Calculated properties

Task: estimate the r2SCAN+rVV10 result for the (103) surface of CuAg2SbTe4 [I-42m, No. 121].
Answer: surface energy σ 0.41 J m⁻²

Task: estimate the r²SCAN result for VCuLi2S4 [P-42m, No. 111] (temperature: 300).
Answer: κ_L along the highest-κ direction at room temperature (r2SCAN, BTE) 11.50 W m⁻¹ K⁻¹, direction-averaged phonon thermal conductivity of the isotopically pure crystal at room temperature from the Boltzmann transport equation with r2SCAN 6.01 W m⁻¹ K⁻¹, four-phonon contribution to the total scattering rate of heat-carrying phonons at room temperature (BTE, r2SCAN) 22.7 %, phonon MFP at 50% of cumulative κ_L at room temperature from the Boltzmann transport equation with r2SCAN 47.7 nm, lattice contribution to the thermal conductivity along a at room temperature (Boltzmann transport, r2SCAN functional) 3.20 W m⁻¹ K⁻¹ and κ_lat,b (300 K, BTE, r2SCAN) 3.20 W m⁻¹ K⁻¹

Task: estimate the r2SCAN+rVV10 result for PtSnTe [Pca21] (temperature: 300).
Answer: c-axis κ_lat at room temperature from first-principles Boltzmann transport (r²SCAN) 11.07 W m⁻¹ K⁻¹

Task: estimate the r²SCAN result for TaTi3O8 [P-4m2, No. 115].
Answer: ΔH_f -3.23 eV per atom